DFT results

According to HSE06, triclinic ordered Zr<sub>0.75</sub>Ti<sub>0.25</sub>NbO<sub>3</sub>N in P1 has a calculated least direct gap of 3.03 eV, a calculated band gap with spin-orbit coupling of 2.90 eV, a density of 5.98 g/cm³ and an energy above competing phases of 41 meV/atom.
At the r²SCAN+U level, orthorhombic AgMnO<sub>5</sub>V in Pbam (temperature: 300) shows a share of the heat-carrying phonons' scattering that is by four-phonon collisions at 300 K by the Boltzmann equation in r2SCAN+U of 12.4 % and a free path beyond which half of the heat is carried at 300 K by the Boltzmann equation in r2SCAN+U of 26.0 nm.
At the r2SCAN level, the (11-22) facet of trigonal LiSrPO<sub>4</sub> (lithium strontium phosphate) in P31c (remark: perhaps lowered by a distortion) shows a surface energy of 1.0 J/m2.
At the r2SCAN level, a (010)-oriented surface of YMnC₂ in Cmcm, no. 63 shows a surface energy of 1.4 J/m2.